Calculated properties

Compound & Case & Method & Remark & Residual energy change ΔE (relaxed slab and departed species at rest minus unperturbed slab and free projectile) [eV] \\
\hline
fluorinated monoclinic HfO$_2$($\bar{1}$11) at a coverage of 18.3 F nm⁻² & one impact of a neutral 25 eV Xe atom, incident along the surface normal, aim point 0.1 Å from the topmost Hf, trajectory 0.54 Å from F (1.8 Å above the top) and 0.10 Å from a top Hf, T = 0 K & PBEsol on r2SCAN geometries & not checked against measurements; one trajectory, not a mean & 1.24 \\
Cl/Si(100)-(2×1) (two Cl per dimer, one on each atom) & one impact of a neutral 25 eV He atom, incident along the surface normal, aim point 0.1 Å from the topmost Si, trajectory 0.75 Å from Cl (1.9 Å above the top) and 0.10 Å from a top Si, T = 0 K & r2SCAN+rVV10 on r2SCAN geometries & not checked against measurements; one trajectory, not a mean & 3.86 \\
one-layer-thick 2D WSe$_2$ & one impact of a neutral 25 eV Ar atom, 0° incidence, targeted 0.1 Å from the highest atom, which is Se, passing 0.10 Å from Se level with the top and 1.81 Å from W 1.7 Å under the top, 0 K slab & r2SCAN+rVV10 on r2SCAN geometries & not checked against measurements; one trajectory, not a mean & 5.59 \\
pristine Mo(110) & one impact of a neutral 75 eV Ar atom, 0° incidence, aimed 0.1 Å from the midpoint of the widest opening between the uppermost atoms, line of flight 1.56 Å from a top-layer Mo atom and 1.72 Å from a second top-layer Mo atom, T$_{slab}$ = 0 K & r2SCAN+rVV10 on r2SCAN geometries & not checked against measurements; an atom ended towards the impact's periodic image; a longer run might end differently; not converged with the k-mesh; one trajectory, not a mean & 3.06 \\
rearranged form of amorphous Al2O3 with F & one impact of a neutral 35 eV Ar atom, incident along the normal, aimed at a point 0.1 Å from the middle of the widest gap between the top atoms, on a line that passes 0.39 Å from Al 1.4 Å below the top and 1.55 Å from O 0.9 Å below the top, slab at 0 K & r²SCAN & not checked against measurements; one trajectory, not a mean; a learned potential made the glass & 4.67 \\
α-quartz SiO$_2$(0001) slab carrying 9.7 geminal silanols per nm², onto which 2.8 HCl per nm² were placed & one impact of a neutral 25 eV Ar atom, incident along the normal, on a line that passes 1.88 Å from Cl 2.1 Å above the top and 0.48 Å from H 0.6 Å above the top, slab at 0 K & PBEsol on r2SCAN geometries & not checked against measurements; one trajectory, not a mean; too near zero to tell its sign & 0.89 \\